Calculated properties

MoPrO4Cl in P2_1/c was studied in r²SCAN shifted to the HSE06 gap, where its n(0) equals 2.09, its electronic dielectric constant equals 4.36, its RI at 589 nm equals 2.14, its static electronic birefringence equals 0.033, its Δn(589 nm) equals 0.036 and its V-number equals 27.
Hg3S2 in Fdd2 was studied in r²SCAN+rVV10 shifted to the HSE06 gap, where its n(0) equals 2.81, its electronic dielectric constant equals 7.92, its RI at 589 nm equals 3.26, its static electronic birefringence equals 0.221, its Δn(589 nm) equals 0.403 and its photon energy hν at the 1 per micron onset of direct absorption equals 2.18 eV.